First-principles data

When Ag<sub>11</sub>O<sub>16</sub>V<sub>4</sub> (P-1) is calculated with DFT (r2SCAN), the theoretical density is 6.00 g/cm³, the energy above the convex hull of competing phases is 11 meV atom⁻¹, the crystal binding energy relative to isolated atoms is 4.37 eV atom⁻¹ and the density of states at the Fermi level is 0.24 per eV per atom. We ran DFT (r2SCAN) on CSTa<sub>2</sub> (P3m1) and found that its theoretical density is 10.99 g/cm³, its crystal binding energy relative to isolated atoms is 7.43 eV atom⁻¹ and its density of states at the Fermi level is 0.206 per eV per atom. We ran DFT-PBEsol on B<sub>8</sub>Hf<sub>5</sub>Li<sub>2</sub> (P-3m1) and found that its theoretical density is 9.04 g/cm³, its energy above the convex hull of competing phases is 50 meV atom⁻¹ and its density of states at the Fermi level is 0.37 per eV per atom. We ran DFT (r2SCAN) on BaLaCuS3 (Pnma) (no spin) and found that its theoretical density is 5.07 g/cm³ and its crystal binding energy relative to isolated atoms is 5.12 eV atom⁻¹. When Cd<sub>3</sub>MgTe<sub>4</sub> (P-43m) is calculated with r²SCAN+rVV10, the theoretical density is 5.27 g/cm³, the energy above the convex hull of competing phases is 2 meV atom⁻¹ and the crystal binding energy relative to isolated atoms is 2.61 eV atom⁻¹. We ran DFT (r2SCAN) on O<sub>8</sub>SbZr<sub>3</sub> (P1) and found that its theoretical density is 5.98 g/cm³ and its crystal binding energy relative to isolated atoms is 6.64 eV atom⁻¹. We ran DFT-PBEsol on Cu<sub>2</sub>IrPt<sub>2</sub> (P2<sub>1</sub>/m) and found that its theoretical density is 17.35 g/cm³, its energy above the convex hull of competing phases is 43 meV atom⁻¹ and its density of states at the Fermi level is 0.63 per eV per atom. When CsScTe2 (I4/mcm) is calculated with DFT (r2SCAN), the theoretical density is 4.36 g/cm³, the energy above the convex hull of competing phases is 95 meV atom⁻¹ and the crystal binding energy relative to isolated atoms is 3.69 eV atom⁻¹. When CoGe<sub>2</sub>Sm (Cmcm) is calculated with DFT (r2SCAN), the theoretical density is 8.06 g/cm³, the energy above the convex hull of competing phases is 34 meV atom⁻¹ and the density of states at the Fermi level is 0.42 per eV per atom. We ran DFT (r2SCAN) on AcCo2Al9 (P6/mmm) and found that its theoretical density is 4.69 g/cm³, its energy above the convex hull of competing phases is -35 meV atom⁻¹, its crystal binding energy relative to isolated atoms is 4.19 eV atom⁻¹ and its density of states at the Fermi level is 0.30 per eV per atom. When αII-O<sub>5</sub>PV is calculated with r²SCAN+D4, the theoretical density is 3.47 g/cm³ and the energy above the convex hull of competing phases is -78 meV atom⁻¹. When Mg<sub>4</sub>O<sub>5</sub>Ru (C2/m) is calculated with DFT (r2SCAN), the theoretical density is 4.87 g/cm³, the energy above the convex hull of competing phases is 157 meV atom⁻¹ and the crystal binding energy relative to isolated atoms is 5.13 eV atom⁻¹. When O<sub>6</sub>SrTa<sub>2</sub> (Imma) is calculated with DFT (r2SCAN), the theoretical density is 6.33 g/cm³ and the crystal binding energy relative to isolated atoms is 7.00 eV atom⁻¹. We ran DFT (r2SCAN) on AlTi (C2/m) and found that its theoretical density is 3.86 g/cm³, its crystal binding energy relative to isolated atoms is 4.55 eV atom⁻¹ and its density of states at the Fermi level is 0.633 per eV per atom. When AlTi (L1_0, P4/mmm) is measured, the cohesive energy is 4.51 eV per atom. When AlTi (P4/mmm) is measured, the density is 3.9 g/cm³. We ran DFT (r2SCAN) on Cs2PbTe2 (Ibam) and found that its theoretical density is 4.69 g/cm³, its energy above the convex hull of competing phases is 5 meV atom⁻¹ and its crystal binding energy relative to isolated atoms is 2.72 eV atom⁻¹. When As<sub>6</sub>Ca<sub>20</sub>HgPbSe<sub>18</sub>Sn<sub>6</sub> (P-3m1) is calculated with r²SCAN+rVV10, the theoretical density is 4.64 g/cm³, the energy above the convex hull of competing phases is 10 meV atom⁻¹, the crystal binding energy relative to isolated atoms is 4.35 eV atom⁻¹ and the density of states at the Fermi level is 0.03 per eV per atom. When CoOs<sub>3</sub>Si<sub>4</sub> (Im-3m) is calculated with DFT (r2SCAN), the theoretical density is 12.50 g/cm³, the energy above the convex hull of competing phases is 131 meV atom⁻¹, the crystal binding energy relative to isolated atoms is 6.24 eV atom⁻¹ and the density of states at the Fermi level is 0.27 per eV per atom. When Sc2Cd3Sn3 (P63/mcm) is calculated with DFT (r2SCAN), the theoretical density is 6.67 g/cm³, the crystal binding energy relative to isolated atoms is 2.87 eV atom⁻¹ and the density of states at the Fermi level is 0.40 per eV per atom. When CCoSc (P4<sub>2</sub>/mmc) is calculated with DFT (r2SCAN), the theoretical density is 4.93 g/cm³, the energy above the convex hull of competing phases is 42 meV atom⁻¹, the crystal binding energy relative to isolated atoms is 5.84 eV atom⁻¹ and the density of states at the Fermi level is 0.39 per eV per atom. We ran DFT (r2SCAN) on NaPdSi (P4/nmm) and found that its theoretical density is 4.36 g/cm³, its energy above the convex hull of competing phases is 53 meV atom⁻¹, its crystal binding energy relative to isolated atoms is 3.67 eV atom⁻¹ and its density of states at the Fermi level is 0.28 per eV per atom. We ran DFT (r2SCAN) on B<sub>4</sub>CrNd (Pbam) and found that its theoretical density is 6.29 g/cm³ and its density of states at the Fermi level is 0.054 per eV per atom. When LaP<sub>2</sub>Rh<sub>2</sub> (I4/mmm) is calculated with DFT (r2SCAN), the theoretical density is 8.10 g/cm³, the energy above the convex hull of competing phases is 76 meV atom⁻¹, the crystal binding energy relative to isolated atoms is 5.48 eV atom⁻¹ and the density of states at the Fermi level is 0.61 per eV per atom. We ran DFT (r2SCAN) on BiLaPbY (Cmcm) and found that its theoretical density is 8.09 g/cm³, its energy above the convex hull of competing phases is 93 meV atom⁻¹, its crystal binding energy relative to isolated atoms is 4.20 eV atom⁻¹ and its density of states at the Fermi level is 0.47 per eV per atom. When Ba<sub>6</sub>RuSn<sub>2</sub> (Fm-3m) is calculated with r²SCAN+rVV10, the theoretical density is 5.49 g/cm³, the energy above the convex hull of competing phases is 188 meV atom⁻¹, the crystal binding energy relative to isolated atoms is 3.34 eV atom⁻¹ and the density of states at the Fermi level is 0.46 per eV per atom. We ran DFT (r2SCAN) on Ba<sub>2</sub>BiNbO<sub>6</sub> (R-3) and found that its theoretical density is 7.08 g/cm³, its energy above the convex hull of competing phases is 22 meV atom⁻¹ and its crystal binding energy relative to isolated atoms is 5.68 eV atom⁻¹. When C<sub>28</sub>GeHf<sub>35</sub>Sb<sub>10</sub>Sn<sub>3</sub>Tl (R3) is calculated with DFT (r2SCAN), the theoretical density is 10.05 g/cm³, the energy above the convex hull of competing phases is 24 meV atom⁻¹, the crystal binding energy relative to isolated atoms is 7.00 eV atom⁻¹ and the density of states at the Fermi level is 0.17 per eV per atom. We ran r²SCAN+U on LiMnO<sub>4</sub>P (Cmcm) and found that its theoretical density is 3.56 g/cm³ and its energy above the convex hull of competing phases is 17 meV atom⁻¹. When LiMnO4P (lithiophyllite, Pnma) is measured, the density is 3.542 g/cm³ (X-ray cell). We ran DFT (r2SCAN) on InKPt<sub>3</sub> (P6<sub>3</sub>/mmc) and found that its theoretical density is 8.36 g/cm³, its crystal binding energy relative to isolated atoms is 4.24 eV atom⁻¹ and its density of states at the Fermi level is 0.683 per eV per atom. We ran DFT (r2SCAN) on Au2MnAl (Fm-3m) and found that its theoretical density is 12.25 g/cm³, its energy above the convex hull of competing phases is 16 meV atom⁻¹, its crystal binding energy relative to isolated atoms is 3.78 eV atom⁻¹ and its density of states at the Fermi level is 0.36 per eV per atom. When Cs2Zr7Ta2C6Bi4 (R-3) is calculated with DFT (r2SCAN), the theoretical density is 7.72 g/cm³, the energy above the convex hull of competing phases is 54 meV atom⁻¹, the crystal binding energy relative to isolated atoms is 6.09 eV atom⁻¹ and the density of states at the Fermi level is 0.33 per eV per atom. When GaRbS<sub>6</sub>Si<sub>2</sub> (P1) is calculated with DFT (r2SCAN), the theoretical density is 2.83 g/cm³, the energy above the convex hull of competing phases is -31 meV atom⁻¹ and the crystal binding energy relative to isolated atoms is 4.06 eV atom⁻¹. When O<sub>8</sub>Pb<sub>5</sub> (C2/m) is calculated with DFT (r2SCAN), the theoretical density is 8.80 g/cm³ and the crystal binding energy relative to isolated atoms is 3.88 eV atom⁻¹. In experiments on O8Pb5 (phase not stated), the density is 9.514 g/cm³ (tetragonal).